| Compound | Case | Method | Remark | Result |
|---|---|---|---|---|
| bare (111) face of Pt | one impact of a neutral 14.3 eV Xe atom, θ$_i$ = 45° from the normal, impact parameters b$_1$ = 0.89 Å and b$_2$ = 1.11 Å (both top-layer Pt), T$_s$ = 0 K, depth = 0 at the topmost host atom, negative above | r2SCAN molecular dynamics | one trajectory, not a mean | change in potential energy ΔU at t = 291.2 fs 3.67 eV |
| Cl-substituted H:Si(100)-(2×1) (0.8 Cl/nm² replacing H, originally one H per dimer atom) | recoil ejection of SiCl from the surface, single trajectory, recoil energy 9.692 eV, whole SiCl group kicked along the outward surface normal, 3 Si–Si bonds to the surface, group's Si atom 1.94 Å below the topmost atom, 1.18 nm² cell, 0 K | r2SCAN molecular dynamics | - | change in potential energy ΔU at t = 9.64 fs 0.93 eV; change in potential energy ΔU at t = 20.01 fs 2.66 eV; change in potential energy ΔU at t = 33.35 fs 4.68 eV; change in potential energy ΔU at t = 48.57 fs 5.95 eV; change in potential energy ΔU at t = 66.17 fs 6.70 eV; change in potential energy ΔU at t = 88.17 fs 7.11 eV |
| bare W(100) | one impact of a neutral 8 eV He atom, incident along the normal, on a line that passes 1.63 Å from W at the top and 1.06 Å from W 1.5 Å below the top, slab at 0 K, depths below the host's highest atom, negative above it | r2SCAN molecular dynamics | one trajectory, not a mean | change in potential energy ΔU at t = 101.4 fs 0.67 eV |
| amorphous SiO$_2$ surface with a free OH density of 1.4 nm⁻² | one impact of a neutral 25 eV Ar atom, incident along the normal, on a line that passes 1.52 Å from O 3.6 Å below the top and 1.12 Å from O 6.3 Å below the top, slab at 0 K, depths below the host's highest atom, negative above it | r2SCAN molecular dynamics | the total energy wasn't well conserved; one trajectory, not a mean; a learned potential made the glass | change in potential energy ΔU at t = 517.5 fs 2.63 eV; change in potential energy ΔU at t = 558 fs 2.27 eV |
| rearranged form of amorphous Si3N4 with F and NH | one impact of a neutral 25 eV Ar atom, incident along the normal, aimed at a point 0.1 Å from the highest Si atom, on a line that passes 0.69 Å from F 0.6 Å above the top and 0.10 Å from Si 0.8 Å below the top, slab at 0 K, depths below the host's highest atom, negative above it | r2SCAN molecular dynamics | one trajectory, not a mean; a learned potential made the glass | change in potential energy ΔU at t = 1.2 fs -0.01 eV; change in potential energy ΔU at t = 7.1 fs 0.14 eV; change in potential energy ΔU at t = 13.1 fs 1.84 eV; change in potential energy ΔU at t = 19.7 fs 7.79 eV; change in potential energy ΔU at t = 29.1 fs 4.18 eV; change in potential energy ΔU at t = 42.2 fs 13.03 eV |
| (0001) plane of graphite | one impact of a neutral 5 eV Ar atom, θ$_i$ = 60° from the normal, impact parameters b$_1$ = 1.38 Å and b$_2$ = 1.31 Å (both top-layer C), T$_s$ = 0 K, depth = 0 at the topmost host atom, negative above | r2SCAN molecular dynamics | the total energy wasn't well conserved; one trajectory, not a mean | change in potential energy ΔU at t = 1.3 fs -0.03 eV; change in potential energy ΔU at t = 15.6 fs 0.01 eV; change in potential energy ΔU at t = 28.6 fs 0.18 eV; change in potential energy ΔU at t = 41.6 fs 0.55 eV; change in potential energy ΔU at t = 57.2 fs 0.94 eV; change in potential energy ΔU at t = 72.8 fs 1.01 eV |
| (100) face of Si$_{0.5}$Ge$_{0.5}$ with a dimer reconstruction of 2×1 periodicity and one chemisorbed chlorine per dimer atom | recoil ejection of Cl from the surface, 5.278 eV Cl recoil perpendicular to and away from the surface, site 0.11 Å below the outermost atom, 1 Cl–Si surface bond, cell area 1.22 nm², 0 K, one run | r2SCAN molecular dynamics | - | change in potential energy ΔU at t = 10.02 fs 0.99 eV; change in potential energy ΔU at t = 22.23 fs 2.22 eV; change in potential energy ΔU at t = 37.58 fs 3.29 eV; change in potential energy ΔU at t = 58.19 fs 4.15 eV; change in potential energy ΔU at t = 82.04 fs 4.30 eV |